First-principles data

Crystal	System	Method	Remark	Isotropic ⁶⁹Ga hyperfine coupling a [MHz]	Axial ⁶⁹Ga hyperfine coupling b (A∥ = a + 2b) [MHz]
GaN	F at the N position complexed with Mn at the Ga position (FN–MnGa), charge +2, spin 2, about Cs symmetry, nucleus: Ga with 4 N at 1.94 to 1.98 Å, 3.14 Å from the atom with the most spin, mean of 2 alike	PBEsol on HSE06 geometries	the isotropic part lacks core polarization	18.7	1.44
β-Ga2O3	K at the Ga position (KGa), charge -1, spin 1/2, on the Ga site with 6 O at a mean 2.00 Å, about C1 symmetry, nucleus: Ga with 4 O at 1.83 to 1.85 Å, 2.91 Å from the atom with the most spin	PBEsol on HSE06 geometries	this charge is never the stable one; the isotropic part lacks core polarization	-19.8	0.52
GaAs	As on the Ga site complexed with a Ga vacancy (AsGa–VGa), charge -2, spin 1/2, about Cs symmetry, nucleus: Ga with 4 As at 2.45 to 2.46 Å, 10.23 Å from the atom with the most spin, mean of 2 alike	DD-PBE0 on HSE06 geometries	the isotropic part lacks core polarization	56.2	1.33